| Formula | Space group | Theory | Result |
|---|---|---|---|
| trigonal Al$_2$AgKBr$_8$ | P$\bar{3}$ | r²SCAN+rVV10 | V$_{zz}$ at the K nucleus 0.048 ×10²¹ V/m²; EFG asymmetry (K) 0.00; K quadrupolar coupling constant C$_Q$ (absolute value) 0.070 MHz; highest ν$_{NQR}$(K) 0.035 MHz; V$_{zz}$ at the Ag nucleus -1.08 ×10²¹ V/m²; EFG asymmetry (Ag) 0.00 |
| rhombohedral TmEr$_3$Li$_4$S$_8$ | R$\bar{3}$m | r²SCAN | DOS effective mass m$_d$* of the conduction band 1.0 m0; effective density of states in the conduction band at 300 K 2.7e+19 cm^-3; energy separation to the next conduction band 0.01 eV; m$_h$ 0.95 m0; hole DOS mass m$_{dh}$ 2.8 m0; valence band effective density of states N$_v$ at 300 K 1.2e+20 cm^-3 |